Simulation summary

RbBa₄Sb₃O(100) surface (I4/mcm, tetragonal), terminated by 2 Ba over Sb, from the bulk band edges; r2SCAN+rVV10; electron affinity 1.28 eV
CaCuSb (P63/mmc), Cu vacancy; r2SCAN with HSE06 band edges (remark: Its formation energy is below zero at every Fermi level, so either the crystal takes up this defect in bulk, or a competing phase that would limit it isn't listed); transition level above valence band (0/-1) 0.01 eV; transition level below conduction band (0/-1) 0.29 eV
zincblende Ge₀.₅Si₀.₅, barium dopant on a germanium site, at the chemical potential limit most favorable to the defect; r2SCAN with HSE06 band edges (remark: further charges may be stable); formation energy with Fermi level at valence band top (charge 0) 5.05 eV; formation energy with Fermi level at valence band top (charge -1) 5.71 eV; formation energy with Fermi level at valence band top (charge -2) 6.70 eV
CuAu-ordered In₀.₅Ga₀.₅P (P-4m2, tetragonal), electron self-trapping; r²SCAN (remark: no self-trapped carrier was found); trapping energy 0.00 eV
Sn₀.₈₇₉Zr₀.₁₂₁Se₂ (P-3m1, trigonal), statistically disordered mixed crystal; r2SCAN+rVV10; volume 26.4 Å³ per atom
ZnInAsTe (R3m, rhombohedral), arsenic vacancy, at the chemical potential limit most favorable to the defect; r2SCAN+rVV10 with HSE06 band edges (remark: further charges may be stable); formation energy with Fermi level at valence band top (charge +3) 1.59 eV; formation energy with Fermi level at valence band top (charge +2) 2.03 eV; formation energy with Fermi level at valence band top (charge +1) 1.50 eV; formation energy with Fermi level at valence band top (charge 0) 2.26 eV; formation energy with Fermi level at valence band top (charge -1) 2.66 eV; formation energy with Fermi level at valence band top (charge -2) 4.20 eV
Ti₅Si₄(100) surface (P4₁2₁2, tetragonal), terminated by Si over half a plane of Ti and Ti₂Si; r²SCAN; surface energy 2.17 J/m²
ScInW₂O₈(10-12) surface (P-3m1, trigonal), terminated by half a plane of O over O, from the bulk band edges; HSE; electron affinity 3.01 eV